DFT results

Formula	Symmetry	Case	Method	Result
18R-zinc sulfide	-	biaxially strained by +1.5% in the (0001) plane, cell otherwise fixed	PBE	mean distance to the nearest neighbour 2.374 Å; shortest distance from S to its first shell of neighbours 2.372 Å; longest distance from S to its first shell of neighbours 2.386 Å
YH3O3	P6_3/m, hexagonal	using the GdH3O3 cell parameters	PBE	mean distance to the nearest neighbour 1.184 Å; mean distance from the Y site to its 15 nearest neighbours 2.601 Å
PbSbAsO6	P-31c, trigonal	biaxially strained by +2.4% in the (0001) plane, cell otherwise fixed	PBEsol	mean distance to the nearest neighbour 1.982 Å; shortest distance from Sb to its first shell of neighbours 2.029 Å; longest distance from Sb to its first shell of neighbours 2.029 Å
WMoAl10	P312, trigonal	uniaxial strain ∥ [11-20]: +2%, transverse dimensions constant	PBEsol	mean distance to the nearest neighbour 2.744 Å; shortest distance from Mo to its first shell of neighbours 2.739 Å; longest distance from Mo to its first shell of neighbours 2.861 Å